Simulation summary

SiGeN2O (P21) / MACE-MPA-0 (machine-learned potential) / elastic Debye temperature: 605.7 K
Na2BrF (P4/mmm) / PET-MAD-S 1.6 (machine-learned potential) / elastic Debye temperature: 284.9 K
HfZrSiGeO8 (I-4m2) / SevenNet-l3i5 (machine-learned potential) / elastic Debye temperature: 566.6 K
Sc3InN4 (Pm-3m) / LAK / elastic Debye temperature: 742.1 K
Mn4SbAs3 (P-6m2) / PET-OMat-S (machine-learned potential) / elastic Debye temperature: 290.5 K
AlIn3Sb2As2 (Cmm2) / DFT-PBEsol (remark: doubtful) / elastic Debye temperature: 222.3 K